With DFT-r2SCAN, we obtain for Sr₂NiPt₃Si₄ (P-4m2, tetragonal) a L* value of 81, a CIELAB red-green coordinate a* of 0.00, a colour coordinate b* of 12 and a chroma (C*_ab) of 12. Calculations on Mg₆ZrO₈ (Fm-3m, cubic) with DFT-r2SCAN yield an EFG tensor eigenvalue V_zz for Mg of 0.071 ×10²¹ V/m², an EFG asymmetry parameter η at the Mg site of 0.15, a size of the Mg NMR quadrupolar coupling C_Q of 0.342 MHz, a highest NQR transition frequency for Mg of 0.102 MHz and an EFG tensor eigenvalue V_zz for Zr of 0.00 ×10²¹ V/m². With r2SCAN+rVV10, we obtain for the 121Sb Mössbauer effect in Ba₂Ag₃AuSb₄ (P-4m2, tetragonal) an average isomer shift relative to InSb of -0.39 mm/s. With DFT-r2SCAN, we obtain for SrRh₂Zn₂B (P4/mmm, tetragonal) a width of the energy range where the principal components of Re ε differ in sign of 0.00 eV and an absorptive part ε_2 of the interband dielectric function averaged from 800 to 2500 nm of 18.